Computed values

Q: What does PBEsol+DMFT give for silver titanium chloride (Ag2TiCl6) (space group #148)?
A: The calculated band gap is 1.48 eV.

Q: What does DFT-PBEsol give for platinum nickel silicide (Pt2NiSi3) (space group #160) (-1% isotropic strain within the (11-20) plane)?
A: The calculated band gap is 0.00 eV.